{"compound": "monoclinic (P21/c) ZrO2 with Nd on 12.5% of the cation sites and compensating vacancies on 3.12% of the O sites", "system": "stress-free, one quasi-random Zr28Nd4O62 cell", "method": "LDA", "remark": "not checked against measurements", "minimum pseudocubic lattice parameter [Å]": 5.151, "bpc (apc ≤ bpc ≤ cpc) [Å]": 5.215, "longest cell edge in the pseudocubic setting [Å]": 5.284}
{"compound": "formation of B* and Me-amd* from BN(C(CH3)(NCH3))(CH3)* on the (111) facet of Ir", "system": "Me-amd: N,N'-dimethylacetamidinate", "method": "RPBE//rev-vdW-DF2", "remark": "not checked against measurements", "reaction energy at infinite separation of the adsorbed species [eV]": 1.11}
{"compound": "amorphous SiO2 with 4.1 F per nm²", "system": "reaction F* + HfCl4 → Cl* + HfFCl3, 1.45 nm² cell, gas at 10 Pa", "method": "transition-state theory on rev-vdW-DF2//r2SCAN+rVV10", "remark": "this method missed its lab check on sticking probabilities; an unconfirmed saddle; one patch of a glass that a learned potential made; the slab has a lower form; with estimated vibrations", "kB T² d ln k/dT for the reaction from the adsorbed state at 250 °C [eV]": 0.96, "log10 of the rate constant from the adsorbed state in s⁻¹ at 250 °C": 3.0, "log10(k_rev/s⁻¹) at 250 °C": 7.3, "log10 of the reactive sticking probability at 250 °C": -10.2}
{"compound": "amorphous InGaZnO4 with a low mass density of 5.53 g cm⁻³", "system": "O atom (bonded to 1 In and 2 Zn; 1.88 Å from the defect) at interstitial H (charge -1; as a hydroxyl; nearest metals Zn at 2.3 Å, In at 2.5 Å, In at 2.6 Å, In at 3.0 Å and Ga at 3.5 Å)", "method": "r2SCAN", "remark": "such values missed their lab check; a learned potential made the glass; metals trap two of the electrons, and in HSE06 such forms are almost never as stable as charge +1; includes a lasting rearrangement of the glass", "electric quadrupole coupling constant C_Q of the O-17 nucleus [MHz]": 3.51, "quadrupolar asymmetry": 0.63}
{"compound": "gas-phase dissociative electron attachment e⁻ + ZnMe(NHMe) → ZnMe⁻ + NHMe", "method": "ωB97M-V//ωB97X-D3(BJ)", "remark": "not checked against measurements", "0 K thermochemical limit for the reaction [eV]": 2.44}
{"compound": "a free-standing (100) film of 8 cation layers cut from tetragonal (P42/nmc) HfO2", "system": "indexed on a 3.6 × 3.6 × 5.2 Å cell, at +3% biaxial strain, bare", "method": "r2SCAN+rVV10", "remark": "not checked against measurements; the film left that phase as it relaxed, and what it became depends on the search; the k-mesh can miss a band edge", "ionisation potential averaged over the two faces [eV]": 6.13, "average electron affinity (EA) of the top and bottom surfaces [eV]": 1.71, "theoretical band gap Eg (counting any surface states) [eV]": 4.42}
{"compound": "amorphous In-Ga-O with In:Ga = 3:1", "system": "In atom (bonded to 5 O; to 6 O without the defect; 2.52 Å from the defect) at an O vacancy holding one H (charge -1; as H on metal; the missing O was bonded to 3 In and 1 Ga; nearest metals In at 2.1 Å, Ga at 2.2 Å, In at 2.5 Å, In at 2.7 Å and In at 3.7 Å)", "method": "r2SCAN", "remark": "not checked against measurements; a learned potential made the glass; it may ionize in a larger cell; metals trap two of the electrons, and in HSE06 such forms are almost never as stable as charge +1; without the cell's charged background, about 0.2 eV higher per unit of positive charge; with the core hole its sign may differ", "initial-state In 1s core-level binding energy shift relative to the In average in the defect-free film [eV]": -0.05, "In 1s BE shift (initial state only, same atom, defective minus pristine) [eV]": -0.11}
{"compound": "gamma-Zn11Co2", "method": "rev-vdW-DF2", "d_min(Co-Zn) [Å]": 2.514, "closest Zn–Zn separation [Å]": 2.582}
{"compound": "bare Mo(110)", "system": "bis(ethylcyclopentadienyl)ruthenium adsorbed on a full inhibitor layer of ethanol (bound by EtOH → C2H5O* + ½ H2; 5.9 per nm²), 1.54 nm² cell, gas at 10 Pa", "method": "transition-state theory on r2SCAN+rVV10", "remark": "not checked against measurements; with estimated vibrations", "log10 of the fractional coverage of physisorbed or chemisorbed intact molecules in equilibrium with the gas at 250 °C, not counting reactions": -8.6}
{"compound": "gas-phase reaction BiH2(OMe) → BiH3 + HCHO", "method": "PBE0-D3(BJ)", "remark": "not checked against measurements", "molar enthalpy of reaction, Δ_rH_m, at 298 K [kJ mol⁻¹]": 86.6, "reaction entropy change at 298 K, 1 bar [J/(mol K)]": 142}
{"compound": "2×1-reconstructed Si(100) slab with both atoms of every dimer singly F-terminated", "system": "O atom (in OH; bonded to H, and to Si of the surface; donating an H bond to O) of reacted H2O2 (split into 2 × OH (on Si)), 0.85 nm⁻² coverage", "method": "PBEsol ΔSCF on r2SCAN+rVV10 geometries", "remark": "not checked against measurements; other products may be lower", "shift in oxygen 1s binding energy from that of oxygen bonded to hydrogen and oxygen in H2O2 vapor [eV]": -3.20}
{"compound": "amorphous Al2O3 surface with an OH density of 7.2 nm⁻²", "system": "reaction [C2H3O2]* + WCl5 → Cl* + [C2H3O2]WCl4* at a full inhibitor layer of acetic acid (bound by AcOH + OH* → C2H3O2* + H2O; 5.4 per nm²), less one molecule per cell,, 1.11 nm² slab cell, gas phase at 10 Pa", "method": "transition-state theory on HSE06-D3(BJ)//r2SCAN+rVV10", "remark": "not checked against measurements; from a constrained structure, not a true saddle; one patch of a glass that a learned potential made; the reference layer relaxed to a lower form; the slab has a lower form; with estimated vibrations", "kB T² d ln k/dT for the reaction from the adsorbed state at 400 °C [eV]": 1.92, "log10 of the rate constant from the adsorbed state in s⁻¹ at 400 °C": -1.1, "log10(k_rev/s⁻¹) at 400 °C": 7.9, "log10 of forward reaction events per site per second at 400 °C, disregarding the reverse reaction": -3.5}
{"compound": "hydrogenated amorphous silicon carbon nitride (SiCN:H) with 39 at.% H (model composition Si36N22C28H54)", "system": "reaction Si-C + HCl → Si-Cl + H-C of one molecule with one Si-C bond, at one 1.89 Å bond picked for a low transition state and for a low product, with the attacked Si bonded to 1 H, 1 N and 2 C, and the leaving C to 1 H and 3 Si at angles of 90°, 110° and 146° to the bond", "method": "r2SCAN+rVV10", "remark": "the glass is a bond-switching model", "zero-point shift in the energy of the molecular precursor state at the bond (free gas and empty glass as reference) [eV]": 0.04, "ZPE(products) − ZPE(free reactant molecule) − ZPE(empty glass) [eV]": 0.15}
{"compound": "lone tungsten atom on a free-standing one-layer 1H-WSe2 membrane with a top-side Se vacancy dimer", "system": "landing site for approach from below", "method": "r2SCAN+rVV10", "Bader charge on the W atom [e]": 0.99, "atomic moment of tungsten by Hirshfeld analysis [μB]": 0.36, "total magnetization [μB]": 2, "d(W-W)_min [Å]": 2.28, "d_min(W–Se) [Å]": 2.39}
{"compound": "gaseous Si(nBu)Cl3", "system": "name: butyltrichlorosilane", "method": "ωB97M-V//ωB97X-D3(BJ)", "weight of Cl-centered 3p orbitals in the relaxed anion's excess-electron orbital [%]": 35, "weight of Si-centered 3p orbitals in the relaxed anion's excess-electron orbital [%]": 31, "weight of Si-centered 3s orbitals in the relaxed anion's excess-electron orbital [%]": 25, "excess-electron MO fraction outside the free atoms' occupied AO shells (optimized anion) [%]": 5, "r.m.s. radius of the attached electron's orbital in the geometry-optimised anion [Å]": 2.1}
{"compound": "a-InGaZnO (In:Ga:Zn = 1:3:6)", "system": "O atom (bonded to 1 In, 1 Ga and 1 Zn; to 1 In, 1 Ga and 2 Zn without the defect; 3.86 Å from the defect) at interstitial H (charge +1; as a hydroxyl; nearest metals Zn at 2.4 Å, Zn at 2.5 Å, Zn at 2.6 Å, Zn at 2.8 Å and Zn at 2.9 Å)", "method": "r2SCAN", "remark": "not checked against measurements; a learned potential made the glass; includes a lasting rearrangement of the glass; without the cell's charged background, about 0.2 eV higher per unit of positive charge; with the core hole its sign may differ", "initial-state O 1s core-level binding energy shift relative to the O average in the defect-free film [eV]": -0.41, "O 1s BE shift (initial state only, same atom, defective minus pristine) [eV]": -0.37}
{"compound": "SiFN(CH3)2 adsorbed on the Si-terminated CoSi2(111) surface", "method": "r2SCAN+rVV10//rev-vdW-DF2", "remark": "the same calculation in rev-vdW-DF2 missed its lab check", "formation energy referenced to gas-phase CH4, NH3, SiH4, HF and H2 [eV]": -0.92}
{"compound": "clean (110)-oriented RuAl surface", "system": "surface Ru atom (bonded to 6 Al and 4 Ru, and to Cl of the adsorbate; level with the adsorbate-free surface's top heavy atom) beside intact adsorbed WOCl4, 1.00 nm⁻² coverage", "method": "r2SCAN ΔSCF on r2SCAN+rVV10 geometries", "remark": "its lab check passed, but had no case like this; at best metastable, as a reacted form is lower", "ΔBE(Ru 3d5/2) vs. the substrate peak [eV]": -0.11, "initial-state Ru 3d5/2 chemical shift referenced to the substrate signal [eV]": -0.02, "final-state component of the Ru 3d5/2 CLS (referenced to the substrate line) [eV]": -0.09}
{"compound": "Si2H6* on acac-precovered NiSi(111) (mixed Ni–Si termination, 1.9 acac ligands/nm²)", "system": "1.54 nm² cell, acac: acetylacetonate", "method": "RPBE//rev-vdW-DF2", "remark": "the same calculation in rev-vdW-DF2 missed its lab check on clean surfaces", "adsorption energy (negative values indicate binding) [eV]": 0.27}
{"compound": "TiB2", "space_group": "P6/mmm, No. 191", "system": "substitutional Ru on the B site (Ru_B)", "method": "r2SCAN", "remark": "not checked against measurements; may not be converged with the cell's size", "solution energy of Ru relative to bulk Ru and bulk B [eV]": 7.36}
{"compound": "Al", "space_group": "Fm-3m, No. 225", "system": "O-S pair, with O interstitial and S substituting off-center for Al,, 108-atom host supercell, solutes separated by 2.79 Å, no host atom adjacent to both, 3 aluminum atoms around O and 3 around S", "method": "r2SCAN", "distance of the sulfur atom from its nominal lattice position [Å]": 0.88}
{"compound": "otherwise H-covered 4H-SiC(0001) with bilayer steps", "system": "reaction SiH2Cl* + H* → SiH2* + HCl(g) (elimination from an adsorbed fragment; the group's Cl leaves with the other site's H, and its Si atom bonds to that site) at an atom of a step's edge and a top atom bonded to it (C-SiH2Cl and Si-H), 2.62 nm² cell", "method": "r2SCAN+rVV10", "remark": "not checked against measurements; the initial surface has a lower form", "reaction energy to the separated products [eV]": 2.61, "reaction energy ΔE before by-product desorption, products adsorbed [eV]": 2.39}
{"compound": "gas-phase reaction BH2(NEtMe) → BH2 + NEtMe", "method": "a collision-limit estimate on ωB97M-V//PBE0-D3(BJ)", "remark": "not checked against measurements", "upper-bound log10 k(p→∞) at 200 °C, with k in s⁻¹": -42.0, "upper-bound log10 k(p→∞) at 300 °C, with k in s⁻¹": -31.3, "upper-bound log10 k(p→∞) at 400 °C, with k in s⁻¹": -23.8}
{"compound": "P-doped 4H-SiC (P6₃mc, 1.56% of Si sites substituted, 7.6×10²⁰ cm⁻³)", "system": "periodically repeated neutral dopants, k site coordinated by 4 C, r2SCAN lattice constants of the pristine host, site symmetry 3m, no SOC", "method": "TASK on r2SCAN geometries", "remark": "the same calculation in HSE06 missed its lab check; another form is close in energy, and other methods may prefer it", "theoretical Eg(doped) − Eg(undoped), taken between host-like band edges [eV]": -0.036}
{"compound": "a-Si2N2O (NH2: 1.7 nm⁻², OH: 3.4 nm⁻², NH: 3.4 nm⁻²)", "system": "reaction N-H* + PCl3 → N-PCl2* + HCl, surface cell area 1.18 nm²", "method": "optB88-vdW//r2SCAN+rVV10", "remark": "not checked against measurements; its edge-sharing tetrahedra may be unusually reactive; one patch of a glass that a learned potential made; the slab has a lower form", "net reaction energy with reactants and products at infinite separation [eV]": -0.23}
{"compound": "monoclinic ZrO2", "system": "substitutional Ru on the Zr site (Ru_Zr)", "method": "HSE06", "remark": "not converged with the cell's size; less sure for a partly filled d or f shell; a charge may not be stable; the carriers may be the host's own; the host's gap may be too narrow", "(3+/2+) defect level above the top of the valence band [eV]": 0.10, "(3+/2+) defect level below the bottom of the conduction band [eV]": 5.17}
{"compound": "interstitial H near the interface of Si3N4 on the polar faces of GaN", "system": "1.8 Å into the amorphous Si3N4 from interface 2, the N face, (000-1), of GaN against Si3N4, bonded to 1 N at charge +1, bonded to 1 Si at charge -1", "method": "TASK", "remark": "one site in one model; its depth differs with its charge; the same calculation in HSE06 missed its lab check", "thermodynamic charge transition level ε(+1/-1) referenced to the GaN valence band maximum [eV]": 3.00}
{"compound": "gas-phase dissociation CF3CH=CHF⁻ → CF3 + CHF=CH⁻", "system": "parent molecule: (E)-1,3,3,3-tetrafluoropropene", "method": "ωB97M-V//ωB97X-D3(BJ)", "remark": "not checked against measurements; the ion is at best metastable", "E_diss at 0 K [eV]": 2.90}
{"compound": "AbA-BcB-CaC-AbA stacked 4-layer MoS2", "system": "sites labeled bottom to top, uppercase for anions and lowercase for cations", "method": "r2SCAN+rVV10", "remark": "not checked against measurements", "interlayer binding energy Eb per interface [meV Å⁻²]": 22.05}
{"compound": "SiO2/Si0.5Ge0.5(001) stack (unstrained substrate)", "system": "Si atom (bonded to 4 O at 1.61 to 1.63 Å; 5.7 Å into the amorphous SiO2 from the interface) in a stack", "method": "PBEsol ΔSCF on HSE06 geometries", "remark": "atoms' shifts narrowly missed their lab check; one small model of the interface; the alloy is an ordered stand-in; the frozen core made Si's shifts 12% too large in test molecules; includes this model's interface dipole", "core-level shift (CLS) of Si 2p from its mean binding energy at interior sites of the Si0.5Ge0.5 [eV]": 4.10, "initial-state Si 2p CLS (vs. Si0.5Ge0.5 interior average) [eV]": 1.62, "final-state (relaxation) component of the Si 2p chemical shift referenced to the mean peak position inside the Si0.5Ge0.5 [eV]": 2.48}
{"compound": "gas-phase reaction Al(CH3CH(CH3)O)(N(CH3)2)2 → AlH(N(CH3)2)2 + CH3C(CH3)O", "method": "r2SCAN+rVV10//PBE0-D3(BJ)", "remark": "not checked against measurements", "298 K enthalpy of reaction [kJ mol⁻¹]": 176.3}
{"compound": "antipolar Pbca phase of Hf0.5Zr0.5O2 with 3.12% Si substitution on the cation sublattice", "system": "σ = 0, single SQS configuration, Zr16Hf15SiO64", "method": "r2SCAN", "remark": "not checked against measurements", "ΔE vs. Pca2_1 [meV per formula unit]": 3.1}